First-principles data

With SCAN+rVV10, we obtain for Sr2Ag6AlGa3 in P-6m2 a SrAg3Ga2–SrAg3Al2 mixing energy (P6/mmm endmembers as reference) of -0.872 meV atom⁻¹.